DFT results

DFT-HSE06 run on HgMg3Se4 (P-43m, #215) finished: electron effective mass m* = 0.17 mₑ
r²SCAN+SOC run on Sn4TeSeS6 (R3m, #160) finished: electron effective mass m* = 0.42 mₑ
r²SCAN+D3(BJ)-ATM run on strontium thioaluminate (I422, #97) finished: electron effective mass m* = 0.57 mₑ
DFT-PBEsol run on BaMg2S3 (Immm, #71) finished: electron effective mass m* = 0.43 mₑ
DFT-PBEsol run on CaMgAsN3 (P2_1, #4) finished: electron effective mass m* = 0.32 mₑ
HISS+SOC run on ZnHg4Se5 (I-4, #82) finished: electron effective mass m* = 0.04 mₑ
DFT-HSE06 run on CsCuC2 (P4/mmm) finished: electron effective mass m* = 0.49 mₑ
v2-sregTM run on SnHg2ZnTe4 (P3m1, #156) (remark: doubtful: the gap is so narrow that the bands may be inverted) finished: electron effective mass m* = 0.06 mₑ
DFT-HSE06 run on AgCuAl2S4 (I-42m, #121) finished: electron effective mass m* = 0.25 mₑ
DFT-r2SCAN run on NaAlS2 (I-42d) finished: electron effective mass m* = 0.30 mₑ
DFT-r2SCAN run on BaSr2S3 (Immm, #71) finished: electron effective mass m* = 0.51 mₑ
DFT-HSE06 run on RbLi2Sb (R-3m) finished: electron effective mass m* = 0.23 mₑ
DFT-HSE06 run on KIn4I5 (I4/m, #87) finished: electron effective mass m* = 0.36 mₑ
AM05 run on KMg4Sb3 (P4/mmm, #123) finished: electron effective mass m* = 0.37 mₑ
DFT-r2SCAN run on SrLi6F8 (R-3, #148) finished: electron effective mass m* = 0.69 mₑ
DFT (LDA) run on Cs2PbCl5Br (I4mm, #107) finished: electron effective mass m* = 0.41 mₑ
TASK run on LiZn2AlO4 (I-42m) finished: electron effective mass m* = 0.39 mₑ
DFT-r2SCAN run on SrSbS2Cl (C2/m, #12) (remark: doubtful) finished: electron effective mass m* = 0.42 mₑ
DFT-PBEsol run on KSeO2H (P21/m) (remark: doubtful) finished: electron effective mass m* = 1.09 mₑ
optB88-vdW run on CsBiS2 (R3m) finished: electron effective mass m* = 0.23 mₑ
DFT-PBEsol run on Pb3Cd2S2Se3 (R3m, #160) (remark: doubtful) finished: electron effective mass m* = 0.15 mₑ
DFT-PBEsol run on RbLiO (P4/nmm) (remark: doubtful) finished: electron effective mass m* = 0.37 mₑ
TASK run on CsCuS (P6_3/mmc, #194) finished: electron effective mass m* = 0.44 mₑ
DFT-HSE06 run on ScInS2 (R-3m) finished: electron effective mass m* = 0.66 mₑ
DFT (LDA) run on distrontium silicate (Fddd, #70) finished: electron effective mass m* = 0.42 mₑ
DFT-r2SCAN run on CaMgGe (P4/nmm, #129) (remark: doubtful) finished: electron effective mass m* = 0.27 mₑ
DFT-r2SCAN run on CaYLiS3 (C2/m, #12) finished: electron effective mass m* = 0.42 mₑ
GAM run on Ba4BiTe2Br (I4/mmm, #139) (remark: doubtful) finished: electron effective mass m* = 0.38 mₑ
DFT-HSE06 run on Ga3Al2As4Sb (Imm2, #44) finished: electron effective mass m* = 0.10 mₑ
vdW-DF3-opt1 run on InAl4SbAs4 (R3m, #160) finished: electron effective mass m* = 0.07 mₑ
DFT-r2SCAN run on CsAlC2S3O3 (P1, #1) (remark: doubtful) finished: electron effective mass m* = 2.18 mₑ
DFT-PBEsol run on Zn4Se3Te (Cm) finished: electron effective mass m* = 0.09 mₑ